Task: estimate the DD-RSH-CAM result for substitutional B on the O site (BO) in monoclinic zirconia (on the 4e site with 3 Zr + 1 O neighbours at a mean 2.21 Å).
Answer: d<sub>min</sub>(B–O), q = +5 1.35 Å, magnitude of the B displacement from its lattice site for defect charge +5 2.53 Å, d<sub>min</sub>(B–O), q = +3 1.47 Å, magnitude of the B displacement from its lattice site for defect charge +3 1.36 Å, d<sub>min</sub>(B–O), q = +1 1.50 Å and magnitude of the B displacement from its lattice site for defect charge +1 1.46 Å

Q: What does DD-RSH-CAM give for substitutional B on the O site (BO) in monoclinic gallium oxide (on the 4i site with 3 Ga neighbours at a mean 1.91 Å) (remark: this charge state isn't settled)?
A: The d<sub>min</sub>(B–O), q = +5 is 1.48 Å, the magnitude of the B displacement from its lattice site for defect charge +5 is 3.42 Å, the d<sub>min</sub>(B–O), q = +3 is 1.44 Å, the magnitude of the B displacement from its lattice site for defect charge +3 is 1.82 Å, the d<sub>min</sub>(B–O), q = +1 is 1.52 Å and the magnitude of the B displacement from its lattice site for defect charge +1 is 1.75 Å.

Q: What does DFT-r2SCAN give for substitutional B on the O site (BO) in orthorhombic hafnium oxide (HfO<sub>2</sub>) (Pca2<sub>1</sub>, no. 29) (on the 4a site with 3 Hf + 1 O neighbours at a mean 2.21 Å)?
A: The d<sub>min</sub>(B–O), q = -1 is 1.58 Å, the magnitude of the B displacement from its lattice site for defect charge -1 is 0.99 Å, the d<sub>min</sub>(B–Hf), q = -3 is 2.11 Å and the magnitude of the B displacement from its lattice site for defect charge -3 is 0.38 Å.

Task: estimate the DD-RSH-CAM result for B in an interstitial position (B<sub>i</sub>) in rock-salt magnesium oxide.
Answer: d<sub>min</sub>(B–O), q = +3 1.47 Å, d<sub>min</sub>(B–O), q = 0 1.26 Å, d<sub>min</sub>(B–O), q = -1 1.35 Å, d<sub>min</sub>(B–O), q = -2 1.43 Å and d<sub>min</sub>(B–O), q = -3 1.53 Å

Q: What does DFT-HSE06 give for B in an interstitial position (B<sub>i</sub>) in monoclinic tungsten trioxide (WO<sub>3</sub>) (P2<sub>1</sub>/c, no. 14)?
A: The d<sub>min</sub>(B–O), q = +3 is 1.37 Å, the d<sub>min</sub>(B–O), q = +2 is 1.36 Å and the d<sub>min</sub>(B–O), q = +1 is 1.35 Å.

Task: estimate the DD-RSH-CAM result for interstitial B in rutile SnO2 (P42/mnm).
Answer: d<sub>min</sub>(B–O), q = +3 1.49 Å

Q: What does DFT-r2SCAN give for substitutional B on the O site (BO) in alpha-tellurium dioxide (remark: this charge state isn't settled)?
A: The d<sub>min</sub>(B–O), q = +5 is 1.36 Å, the magnitude of the B displacement from its lattice site for defect charge +5 is 2.03 Å, the d<sub>min</sub>(B–O), q = +3 is 1.38 Å, the magnitude of the B displacement from its lattice site for defect charge +3 is 2.33 Å, the d<sub>min</sub>(B–O), q = +1 is 1.38 Å and the magnitude of the B displacement from its lattice site for defect charge +1 is 2.47 Å.

Task: estimate the DFT-r2SCAN result for substitutional B on the In site (BIn) in bixbyite indium oxide (on the 24d site with 6 O neighbours at a mean 2.19 Å).
Answer: d<sub>min</sub>(B–O), q = +4 1.39 Å, magnitude of the B displacement from its lattice site for defect charge +4 1.02 Å, d<sub>min</sub>(B–O), q = +3 1.43 Å, magnitude of the B displacement from its lattice site for defect charge +3 0.86 Å, d<sub>min</sub>(B–O), q = +2 1.45 Å and magnitude of the B displacement from its lattice site for defect charge +2 0.81 Å